Simulation summary

Within PBEsol ΔSCF on r2SCAN+rVV10 geometries, a surface Ni atom (bonded to 4 Si, and to S of the adsorbate; 0.3 Å above the adsorbate-free surface's top heavy atom) beside intact adsorbed BuSH on clean (010) face of orthorhombic NiSi (Pnma, shortest axis b) (areal coverage of 0.89 per square nanometer) (remark: its lab check passed, but had no case like this; the thin slab distorts; the surface is metastable, as it has a lower form; at best metastable, as a reacted form is lower) is found to have a core-level Ni 2p3/2 binding-energy shift (relative to the substrate's own line) of -0.61 eV.